Q: What does r²SCAN give for cubic Sr3Al2Si3O12 in Ia-3d?
A: The K_0 is 163 GPa.

Q: What does r²SCAN give for tetragonal indium monoxide in I4/mmm?
A: The highest principal lattice thermal conductivity (LTC) at 300 K from an r2SCAN phonon BTE calculation is 25.16 W/m·K.

Task: estimate the the bands' velocities (r2SCAN, with PBEsol's spin-orbit correction) result for tetragonal Pd3PtZn4 intermetallic in I4/mmm (spin-orbit: if heavy).
Answer: bare plasma frequency from the r2SCAN functional, after any correction for spin-orbit effects 6.74 eV

Task: estimate the r²SCAN result for tetragonal YHf2Cu2 intermetallic in I4/mmm.
Answer: magnetic moment per atom 0.00 μ_B/atom

Task: estimate the r2SCAN+rVV10 result for ZrMo2O8 in C2/m (remark: relaxed again to a c axis 8% shorter than its try's).
Answer: frequency of the softest optical mode at the Brillouin-zone center 81 cm^-1

Q: What does strained cells' stresses (r2SCAN) give for tetragonal zinc aluminum tin arsenide ZnAl2SnAs4 in I-4 (temperature: 300, bands: hse06, carriers: electrons, doping: 19)?
A: The AMSET input longitudinal modulus is 123 GPa.

Q: What does HSE06 give for tetragonal magnesium mercury cadmium sulfide MgHg2CdS4 in I-42m?
A: The theoretical band-gap energy is 1.73 eV.

Task: estimate the r2SCAN, with independent particles result for orthorhombic palladium diphosphide in Cmce.
Answer: k (film, λ = 365 nm) 2.56 and film refractive index at 365 nm 3.10